Computed values

Compound & Symmetry & Case & Functional & Remark & Electron work function [eV] \\
\hline
Zr2Ta3C5 & I4/mmm & (110) face, 9.1 Å thick film & TASK & - & 2.8 \\
Zr2Rh2In & P4/mbm & (100) face, 3.7 Å thick film & r2SCAN+D3(BJ)-ATM+SOC & - & 3.6 \\
YHf4Ru5 & P4/mmm & (110) face, 9.1 Å thick film & HSE06 & - & 4.2 \\
RuPt5 & P4/mmm & (101) face, 8.0 Å thick film & rev-vdW-DF2 & - & 5.6 \\
MgSc2In & Pmmm & (110) face, 5.2 Å thick film & vdW-DF-cx & - & 3.3 \\
Ta2InSe2S2 & Imm2 & (100) face, 8.5 Å thick film & PBEsol & - & 4.1 \\
Ti2PtSi2 & P4/mbm & (100) face, 15.4 Å thick film & PBEsol & - & 4.0 \\
Ba3Ag4Sn2 & C2/m & (010) face, 7.2 Å thick film & PBEsol & - & 3.2 \\
In3Ga4Ge2 & P-62m & (10-10) face, 12.5 Å thick film & SG4 & - & 3.9 \\
Mg4Sn3 & Immm & (100) face, 8.1 Å thick film & PBEsol & - & 3.7 \\
AuAg4 & - & (110) film, about 9 Å thick ({210} on the underlying cubic axes) & HSEsol & - & 4.2 \\
VIrCoAl & F-43m & (110) face, 8.3 Å thick film & LDA & - & 5.0 \\
Hf2Mn3Ge & P63/mmc & (10-10) face, 8.5 Å thick film & HISS & doubtful: the result may owe much to the strain of another method's geometry & 3.9 \\
Ni4Cu3Zn & I4/mmm & (100) face, 4.0 Å thick film & r²SCAN & doubtful: the cells may be in different spin or electronic states, so their differences needn't come from the stated change & 4.7 \\
Mo2IrCo & P4/mmm & (110) face, 5.7 Å thick film & HISS & - & 4.5 \\
V2Mn3CoSi2 & R3m & (11-20) face, 9.9 Å thick film & r²SCAN & doubtful & 4.8 \\